Crystal & Space group & Case & Functional & Bulk modulus [GPa] & measured \\
\hline
Hf2V2WMo & No. 12 & - & PBE & 180 & - \\
ZnGeN2 & No. 160 & - & PET-OMat-S (machine-learned potential) & 142 & - \\
RbSn2As3O12 & No. 148 & - & MACE-MPA-0 (machine-learned potential) & 48 & - \\
Hg3S2Se & R3 & - & PET-MAD-S 1.6+D3(BJ) (machine-learned potential) & 53 & - \\
TiGe & No. 216 & keeping the PbGe lattice & SevenNet-l3i5 (machine-learned potential) & 29 & - \\
CdSnSb2 & I-42d & - & PBEsol & 43 & - \\
W4Mo3 & No. 42 & - & EAM (force field) & 293 & - \\
α-Sr & - & - & PBE & 12 & bulk modulus = 12.08 GPa (298 K, isothermal) \\
AuInSn & No. 38 & - & PET-OMAD-S (machine-learned potential) & 68 & - \\
ZrHf3O8 & No. 10 & - & r²SCAN & 223 & - \\
alpha-CsPbI3 & Pm-3m & - & PBEsol & 17 & CsPbI3 (orthorhombic Pnma): bulk modulus = 27.7 GPa (298 K, synchrotron XRD) \\
NaBeAs & No. 216 & - & PET-MAD-S 1.6 (machine-learned potential) & 62 & - \\
Pb3SSeTe & No. 156 & - & PET-OMat-S (machine-learned potential) & 43 & - \\
La2PN & No. 123 & - & PBE & 86 & - \\
ZrCoAs & No. 216 & - & PBE & 152 & - \\
WPt & No. 51 & - & SevenNet-l3i5 (machine-learned potential) & 295 & - \\
Cu2InAlO4 & C2/m & - & SevenNet-0 (machine-learned potential) & 140 & - \\
BaBrI & No. 216 & pressure: 4 GPa & PET-OMAD-S (machine-learned potential) & 40 & - \\
BaCoOSe & No. 63 & - & PET-OMat-S (machine-learned potential) & 47 & - \\
CSi7 & No. 215 & - & PET-OMat-S (machine-learned potential) & 102 & - \\
GaIn2Sb2As & No. 156 & - & MACE-MPA-0 (machine-learned potential) & 44 & - \\
SrBaZr2O6 & No. 225 & - & rigid-ion Morse (force field) & 181 & - \\
3C-Ag & - & - & PBEsol & 119 & bulk modulus = 101 GPa (fcc, 298 K) \\
Cs2TlNiF6 & Fm-3m & - & PET-OMat-S (machine-learned potential) & 48 & - \\